Simulation summary

| compound | space group | system | functional | remark | volume [Å3/atom] |
|---|---|---|---|---|---|
| Pu₄LaCo₃ intermetallic | I4/mcm, no. 140 | - | DFT (r2SCAN) | doubtful | 22 |
| GeSnSTe | P4/mmm | at 6 GPa | DFT (PBEsol) | - | 23 |